Calculated properties

At the DFT-HSE06 level, Mn₄NiIr₃ in No. 139 shows a theoretical Eg of 0.00 eV.
At the HISS level, Ni₃InSnS₂ in No. 166 (+1.5% biaxial strain parallel to (0001), zero out-of-plane strain) shows a DOS within ~0.2 eV of EF of 0.280 states/eV per atom, an E_strain of 3.978 meV atom⁻¹ and an average in-plane stress (σxx + σyy)/2 (tensile > 0) of 2.618 GPa.
According to DFT-HSE06, Ga₂AlN₂As in No. 44 (remark: doubtful: it includes the strain energy of another functional's geometry) has an enthalpy of formation of -0.43 eV/atom.
According to DFT-PBEsol, CaV2O4 in Cmcm (remark: not the ground state; doubtful) has a unit cell dimension a of 3.119 Å, a b of 9.179 Å, a c lattice constant of 9.672 Å, a ρ_calc of 4.940 g cm⁻³ and an average nearest-neighbor distance ⟨dNN⟩ of 1.990 Å.
At the v2-sregTM level, FeRh4Zn2Sn in P4/mmm shows a net magnetization of 0.55 μB/atom.
At the MACE-MPA-0 (machine-learned potential) level, MnVB₆ in No. 8 shows an enthalpy of formation of -0.37 eV/atom.
At the r²SCAN+rVV10 level, Cd2CoC10N4O8H14Cl4 in P-1 (remark: doubtful) shows a CBM effective mass of 4.80 m_e.
At the WC level, LaCoAl₄ in No. 63 shows a DOS within ~0.4 eV of EF of 0.450 states/eV per atom.
At the r²SCAN+D3(BJ) level, TiSOCl₆ in No. 2 (-3% biaxial strain parallel to (001), zero out-of-plane strain) shows a harmonic average of the effective mass of holes over crystal directions of 2.355 m_e, an E_strain of 4.903 meV atom⁻¹ and an average in-plane stress (σxx + σyy)/2 (tensile > 0) of -0.965 GPa.
According to DFT-PBEsol, ZnCdMnNbO₆ in No. 1 (moments aligned ferromagnetically) has an average volume per atom of 11.2 Å^3/atom.
At the vdW-DF2 level, Nb5AlC2 in P-6m2 shows an enthalpy of formation of -0.39 eV/atom.
According to DFT-PBEsol, ScHf₂Ru₉ in No. 166 has a DOS within ~0.4 eV of EF of 1.178 states/eV per atom.
At the DFT (LDA) level, NaBaZnSb in F-43m (remark: doubtful) shows a harmonic average of the effective mass of holes over crystal directions of 1.368 m_e.
According to DFT-HSE06, SiGeS₄ in No. 5 has an average volume per atom of 23.4 Å^3/atom.
At the PET-OMat-S (machine-learned potential) level, Ta₅VSi₄ in No. 83 shows an enthalpy of formation of -0.55 eV/atom.
At the GFN1-xTB (tight binding) level, In₂Ga₃P₄As in No. 8 (-2% axial strain in the [100] direction) shows an average volume per atom of 23.5 Å^3/atom.